Crystal	Case	Theory	Remark	Solute segregation energy to the lowest-energy site from a substitutional site in bulk Si (negative if bound) [eV]
B substituting for Si at the Σ3 (111)[1-10] symmetric tilt grain boundary in diamond-cubic Si	charge -1, one solute atom per 1.16 nm²	PBEsol	not checked against measurements; no finite-size charge correction	0.01